| Formula | System | Functional | Remark | Result |
|---|---|---|---|---|
| amorphous oxide of Ga and Zn in the atomic ratio 1:2 | O atom (of those within 4 Å) whose 1s level changes most at an O vacancy (charge +2) | LAK ΔSCF on r2SCAN geometries | not checked against measurements; a learned potential made the glass; without the cell's charged background, about 0.2 eV higher per unit of positive charge; most sites include a lasting rearrangement of the glass | mean O 1s core-level binding-energy shift over 31 sites (relative to the O mean in the defect-free film) 0.34 eV; O 1s binding energy minus its mean over O atoms in the defect-free film, lowest of 31 sites -0.95 eV; O 1s core-level shift (CLS) from the mean O 1s BE of the defect-free film, maximum across 31 sites 1.28 eV; O 1s core-level shift (CLS) from the mean O 1s binding energy of the defect-free film, averaged over the 5 sites with 2 Ga and 1 Zn nearest neighbours 0.61 eV; O 1s core-level shift (CLS) from the mean O 1s binding energy of the defect-free film, averaged over the 4 sites with 2 Ga and 2 Zn nearest neighbours 0.66 eV; O 1s core-level shift (CLS) from the mean O 1s binding energy of the defect-free film, averaged over the 6 sites with 1 Ga and 2 Zn nearest neighbours 0.15 eV |
| amorphous oxide with a metal composition of In:Ga:Zn = 4:1:1 | O atom (neighbours Ga at 1.89 Å (which has 4 O), Ga at 1.89 Å (4 O), In at 2.27 Å (5 O), In at 2.28 Å (6 O); 2.49 Å from the defect) at an O vacancy (charge +2; the missing O was bonded to 3 In and 1 Ga; nearest metals Ga at 2.3 Å, In at 2.6 Å, In at 2.6 Å, In at 2.6 Å and Zn at 2.7 Å) | HSE06 ΔSCF on r2SCAN geometries | not checked against measurements; a learned potential made the glass; without the cell's charged background, about 0.2 eV higher per unit of positive charge | O 1s core-level binding energy shift relative to the O average in the defect-free film 1.10 eV |
| Mo(110)/monoclinic HfO2(010)/Mo(110) with an excess of 5.6 O atoms nm⁻² | O atom (bonded to 1 Mo at 1.93 Å and 1 Hf at 1.98 Å with an angle of 111°; 2.4 Å from the defect's centre; 2.0 Å into the monoclinic HfO2(010) from the electrode's outer plane) at interstitial H (4.1 Å into the monoclinic HfO2(010) from the electrode's outer plane) in a stack | PBEsol ΔSCF on r2SCAN geometries | atoms' shifts narrowly missed their lab check; one small model of the interface; includes a wider rearrangement of the stack; atoms move off their sites | ΔE_B(O 1s) relative to the same atom in the defect-free system -1.10 eV; initial-state O 1s binding energy shift relative to the same atom in the defect-free structure -0.35 eV; final-state contribution to the O 1s core-level shift relative to the same atom without the defect -0.75 eV |
| amorphous oxide of In and Ga in the atomic ratio 1:2 | O atom (neighbours Ga at 1.83 Å (which has 4 O), Ga at 1.84 Å (4 O), In at 2.18 Å (2 O); 3.45 Å from the defect) at an O vacancy holding one H (charge -1; as H on metal; the missing O was bonded to 2 In and 1 Ga; nearest metals Ga at 1.6 Å, In at 2.4 Å, In at 2.5 Å, Ga at 3.2 Å and Ga at 3.4 Å) | r2SCAN ΔSCF | not checked against measurements; a learned potential made the glass; metals trap two of the electrons, and in HSE06 such forms are almost never as stable as charge +1; includes a lasting rearrangement of the glass; without the cell's charged background, about 0.2 eV higher per unit of positive charge | O 1s core-level binding energy shift relative to the O average in the defect-free film 0.28 eV |
| bixbyite scandia | nearest-neighbor Mg_Sc–Va_O pair, charge -1, on the Sc site with 6 O at 2.12 Å, atom: O with 3 Sc at 2.05 to 2.13 Å and 1 Mg at 2.13 Å, 2.1 Å from the defect | r2SCAN ΔSCF | such values missed their lab check | O 1s binding energy shift with respect to the pristine bulk -0.53 eV; initial-state term of ΔE_B(O 1s) (defective minus perfect crystal) -0.53 eV; screening contribution to the O 1s binding-energy shift with respect to the pristine crystal 0.00 eV |
| monoclinic HfO2(001) film with TaN(001) top and bottom electrodes | O atom (bonded to 2 Hf at 2.00 to 2.20 Å and 1 Ta at 2.02 Å; 3.7 Å from the defect's centre; 1.8 Å into the monoclinic HfO2(001) from the electrode's outer plane) at Al on Hf's site (3.2 Å into the monoclinic HfO2(001) from the electrode's outer plane) in a stack | LAK ΔSCF on r2SCAN geometries | atoms' shifts narrowly missed their lab check; one small model of the interface; the stack has a lower, rebuilt form; includes a wider rearrangement of the stack; atoms move off their sites | ΔE_B(O 1s) relative to the same atom in the defect-free system -0.36 eV |
| amorphous In-Ga oxide (In:Ga = 2:1) | O atom (neighbours Ga at 1.92 Å (which has 6 O), In at 2.19 Å (5 O), In at 2.22 Å (6 O), In at 2.27 Å (6 O); 3.49 Å from the defect) at an O vacancy holding one H (charge +1; as H on metal; the missing O was bonded to 2 In and 2 Ga; nearest metals In at 1.9 Å, Ga at 2.0 Å, In at 2.1 Å, Ga at 2.9 Å and Ga at 3.6 Å) | r2SCAN ΔSCF | not checked against measurements; a learned potential made the glass; includes a lasting rearrangement of the glass; without the cell's charged background, about 0.2 eV higher per unit of positive charge | O 1s core-level binding energy shift relative to the O average in the defect-free film -0.43 eV |
| magnesia | nearest-neighbor B_Mg–B_Mg pair, charge 0, atom: O with 1 B at 1.49 Å and 4 Mg at 1.98 to 2.29 Å, 1.5 Å from the defect | r2SCAN ΔSCF | such values missed their lab check | O 1s binding energy shift with respect to the pristine bulk 0.66 eV; initial-state term of ΔE_B(O 1s) (defective minus perfect crystal) 0.52 eV; screening contribution to the O 1s binding-energy shift with respect to the pristine crystal 0.14 eV |
| amorphous oxide with a metal composition of In:Ga:Zn = 2:1:2 | O atom (of a hydroxyl; neighbours Zn at 2.07 Å (which has 4 O), In at 2.13 Å (6 O), In at 2.19 Å (5 O); H at 0.998 Å; 1.0 Å from the defect) at interstitial H (charge +1; as a hydroxyl; nearest metals Zn at 2.4 Å, Zn at 2.4 Å, In at 2.5 Å, In at 2.6 Å and Ga at 2.7 Å) | r2SCAN ΔSCF | a learned potential made the glass; without the cell's charged background, about 0.2 eV higher per unit of positive charge | O 1s core-level binding energy shift relative to the O average in the defect-free film 1.64 eV |
| adsorbate-free Mo (110) facet | O atom (bonded to S, and to 2 Mo of the surface; one of 2 alike) of intact adsorbed SO2, areal coverage of 0.89 per square nanometer | PBEsol ΔSCF on r2SCAN+rVV10 geometries | not checked against measurements; at best metastable, as a reacted form is lower | BE(O 1s) + Φ(adsorbate-free surface) − BE(O 1s, O bonded to S in SO2 gas) -4.02 eV |
| amorphous oxide of Ga and Zn in the atomic ratio 2:1 | O atom (of a hydroxyl; neighbours Ga at 1.89 Å (which has 5 O), Zn at 1.95 Å (4 O); H at 0.968 Å; 0.97 Å from the defect) at interstitial H (charge +1; as a hydroxyl; nearest metals Zn at 2.4 Å, Ga at 2.4 Å, Ga at 2.6 Å, Zn at 2.6 Å and Ga at 2.8 Å) | HSE06 ΔSCF on r2SCAN geometries | a learned potential made the glass; includes a lasting rearrangement of the glass; without the cell's charged background, about 0.2 eV higher per unit of positive charge | O 1s core-level binding energy shift relative to the O average in the defect-free film 0.95 eV |
| a-HfO2-coated a-SiO2 | O atom (bonded to 2 Si at 1.59 to 1.64 Å with an angle of 124°; 2.7 Å from the defect's centre; 2.2 Å into the amorphous SiO2 from the interface) at an O vacancy with added 2 F (charge 0; 0.5 Å into the amorphous HfO2 from the interface) in a stack | PBEsol ΔSCF on HSE06 geometries | atoms' shifts narrowly missed their lab check; one small model of the interface; includes a wider rearrangement of the stack; includes this model's interface dipole | ΔBE(O 1s) vs. the interior mean of defect-free amorphous HfO2 2.03 eV; initial-state contribution to the O 1s core-level shift relative to the mean line position inside defect-free amorphous HfO2 0.51 eV; O 1s binding energy shift arising from final-state effects, relative to the average line inside the amorphous HfO2 in the absence of the defect 1.52 eV |
| N-incorporated SiO2 on the polar surfaces of 4H-SiC | O atom (bonded to 2 Si at 1.59 to 1.61 Å with an angle of 137°; 3.7 Å from the defect's centre; 3.1 Å into the amorphous SiO2 from the interface at the Si face (0001) of 4H-SiC) at a Si dangling bond (backed by three C) with added F (charge 0; at the interface at the Si face (0001) of 4H-SiC) in a stack | HSE06 ΔSCF | atoms' shifts narrowly missed their lab check; one small model of the interface | ΔBE(O 1s) vs. the interior mean of defect-free amorphous SiO2 -0.33 eV |
| amorphous HfO2 on amorphous InGaZnO4 | O atom (bonded to 1 Ga at 1.91 Å, 2 Zn at 2.02 to 2.16 Å and 1 Sn at 2.15 Å; bonded to the added Sn; 1.7 Å into the amorphous InGaZnO4 from the interface) at Sn on Ga's site (charge +1; 3.3 Å into the amorphous InGaZnO4 from the interface) in a stack | r2SCAN ΔSCF on HSE06 geometries | atoms' shifts narrowly missed their lab check; one small model of the interface; includes a wider rearrangement of the stack | ΔBE(O 1s) vs. the interior mean of defect-free amorphous InGaZnO4 0.35 eV |
| fluorinated (101) surface of anatase TiO2 carrying 5.2 terminal (singly bonded) and 5.2 bridging F per nm² | O atom (bonded to H and C, and to Ti of the surface; donating an H bond to F) of intact adsorbed iPrOH, areal coverage of 0.86 per square nanometer | PBEsol ΔSCF on r2SCAN+rVV10 geometries | not checked against measurements | core-level O 1s binding-energy shift relative to O bonded to H and C in gaseous iPrOH 0.78 eV |
| amorphous In-Ga oxide (In:Ga = 3:1) | O atom (neighbours Ga at 1.86 Å (which has 3 O), In at 2.13 Å (5 O), In at 2.21 Å (5 O); 1.88 Å from the defect) at an O vacancy with one H 3.6 Å away (charge -1; as H on metal; the missing O was bonded to 3 In and 1 Ga; the metals nearest to the vacant site are Ga at 1.3 Å, In at 1.7 Å, In at 2.6 Å, In at 2.6 Å and In at 3.7 Å) | LAK ΔSCF on r2SCAN geometries | not checked against measurements; a learned potential made the glass; metals trap two of the electrons, and in HSE06 such forms are almost never as stable as charge +1; without the cell's charged background, about 0.2 eV higher per unit of positive charge | O 1s core-level binding energy shift relative to the O average in the defect-free film -0.66 eV |